[HISS] BaSrPt2Ge6 in Amm2: calculated band gap = 0.00 eV
[DFT (LDA)] tetragonal chromium copper arsenide (CrCu3As2) in P-4m2, No. 115: calculated band gap = 0.00 eV
[r²SCAN+D3(BJ)-ATM+SOC] LiAl2S3I in Cm: calculated band gap = 2.61 eV
[r²SCAN+rVV10] PbSnSSe in P2/m, -0.5% uniaxial strain along [100]: calculated band gap = 0.00 eV
[DFT-HSE06] orthorhombic gallium oxide (GaO) in Immm, No. 71, (001)-plane biaxial strain: +4.5%: calculated band gap = 2.43 eV
[GW (G₀W₀@r²SCAN)] orthorhombic sodium palladium selenide (Na2PdSe2) in Cmc21, No. 36: calculated band gap = 1.77 eV
[DFT-r2SCAN] rhombohedral Mg3Cd4S5Se2 in R3m, No. 160: calculated band gap = 2.04 eV
[DFT-r2SCAN] MgMnNi4Au2N2 in I4/mmm, -3% biaxial strain in the (100) plane (remark: not the ground state): calculated band gap = 0.00 eV
[DFT-r2SCAN] monoclinic SiC in Cm, No. 8, under 3 GPa pressure: calculated band gap = 0.00 eV [measured: SiC (2H, P63mc) at ambient pressure: band gap = 3.33 eV]
[mBEEF] C15 HfNi2 in Fd-3m, No. 227: calculated band gap = 0.00 eV
[HSE12s] tetragonal MoPt2Ni intermetallic in P4/mmm, No. 123: calculated band gap = 0.00 eV
[DFT (LDA)] tetragonal ordered HfCuSiAs0.5P0.5 in P4mm, No. 99: calculated band gap = 0.00 eV